DFT results

Al/Co-terminated CoAl(110) with one Co atom 0.2 Å below the surface replaced by Ir by rev-vdW-DF2 → Ir z-coordinate relative to the top atoms of the clean slab (positive towards vacuum) -0.12 angstrom, shift of Ir from its lattice site 0.09 angstrom, d$_{min}$(Ir–Al) 2.47 angstrom, d$_{min}$(Ir–Co) 2.85 angstrom, Bader charge on Ir -2.73 e, greatest distance moved by a host atom 0.07 angstrom